Simulation summary

At the transition-state theory on rev-vdW-DF2//r²SCAN+rVV10 level, the reaction Cu(dmap)2 → Cu(dmap)* + dmap* (Cu(dmap)2 = bis(1-dimethylamino-2-propoxo)copper) at a full inhibitor layer of aniline (bound by aniline → C6H6N* + ½ H2; 4.5 per nm²) on clean TiN(100) (in-plane cell area 1.78 nm², pressure of the gas 10 Pa) (remark: not checked against measurements; a surface atom is drawn up, over an unknown barrier; from a constrained structure, not a true saddle; with estimated vibrations) shows a log10 of the reaction probability per collision (250 °C) of -48.4.
According to ωB97M-V//r²SCAN+rVV10, the reaction Ru(tmm)(CO)3 → Ru(tmm)(CO)2* + CO (Ru(tmm)(CO)3 = tricarbonyl(trimethylenemethane)ruthenium) at a full inhibitor layer of phenylphosphonic acid (bound by PhPO3H2 + OH* → PC6H6O3* + H2O; 3.4 per nm²) on amorphous SiO2 with 4.1 OH per nm² (1.45 nm² cell) (remark: not checked against measurements; from a constrained structure, not a true saddle; one patch of a glass that a learned potential made; the slab has a lower form) has a transition-state energy (relative to the separated reactants) of 5.12 eV, an activation barrier (from the adsorbed state) of 5.78 eV and a shift of the transition-state energy by the inhibitor (inhibited less uninhibited surface, each at its best site) of 4.29 eV.
According to r²SCAN+rVV10, the reaction O-H* + HfCp(NMe2)3 → O-Hf(C5H5)(NMe2)2* + HNMe2 (HfCp(NMe2)3 = (cyclopentadienyl)tris(dimethylamido)hafnium) at a full inhibitor layer of 1,2,4-triazole (bound by triazole + OH* → C2H2N3* + H2O; 4.2 per nm²) on non-crystalline HfO₂ with 6.7 surface OH groups per square nanometer (surface cell area 1.19 nm²) (remark: not checked against measurements; a surface atom is drawn up, over an unknown barrier; from a constrained structure, not a true saddle; one patch of a glass that a learned potential made) has a transition-state energy (relative to the separated reactants) of 1.61 eV, an activation barrier (from the adsorbed state) of 2.61 eV and a shift of the transition-state energy by the inhibitor (inhibited less uninhibited surface, each at its best site) of 3.34 eV.
According to rev-vdW-DF2//r²SCAN+rVV10, the reaction [C6H5FN]* + MoCl5 → Cl* + [C6H5FN]MoCl4 at a full inhibitor layer of FC6H4NH2 (bound by FC6H4NH2 + OH* → C6H5NF* + H2O; 3.6 per nm²) on non-crystalline Al₂O₃ with 7.2 surface OH groups per square nanometer (surface cell area 1.11 nm²) (remark: not checked against measurements; in the adsorbed product the ligand only bridges to the surface; one patch of a glass that a learned potential made; the slab has a lower form) has a reaction energy (from the separated reactants to the adsorbed products) of 0.61 eV.
According to transition-state theory on optB88-vdW//r²SCAN+rVV10, the reaction Ru(EtCp)2 → C14H17Ru* + H* (by C-H scission; Ru(EtCp)2 = bis(ethylcyclopentadienyl)ruthenium) at a full inhibitor layer of butanoic acid (bound by nPrCOOH → C4H7O2* + ½ H2; 6.1 per nm²), less one molecule per cell, on clean copper (111) surface (in-plane cell area 1.48 nm², pressure of the gas 10 Pa) (remark: not checked against measurements; an unconfirmed saddle; assumes that the H is carried off; the inhibitors move aside, over an unknown barrier; with estimated vibrations) has a log10 of the net rate per site in s⁻¹, ignoring competing reactions (150 °C) of -18.4, a log10 of the net rate per site in s⁻¹, ignoring competing reactions (250 °C) of -15.0 and a log10 of the net rate per site in s⁻¹, ignoring competing reactions (350 °C) of -12.6.
According to rev-vdW-DF2//r²SCAN+rVV10, the reaction [C6H9]* + RuO4 → [C6H9]O2RuO2* at a full inhibitor layer of 1-hexyne (bound by BuCCH → C6H9* + ½ H2; 6.3 per nm²), less one molecule per cell, on clean ruthenium (0001) surface (surface cell area 1.57 nm²) (remark: not checked against measurements) has a reaction energy (from the separated reactants to the adsorbed products) of -1.87 eV.
According to rev-vdW-DF2//r²SCAN+rVV10, the reaction [C4H9S]* + Si2Cl6 → Cl* + [C4H9S]Si(SiCl3)Cl2 at a full inhibitor layer of butanethiol (bound by BuSH → C4H9S* + ½ H2; 6.1 per nm²), less one molecule per cell, on bare W(110) (1.48 nm² cell) (remark: not checked against measurements; the reference layer relaxed to a lower form) has a reaction energy (from the separated reactants to the separated products) of 0.69 eV.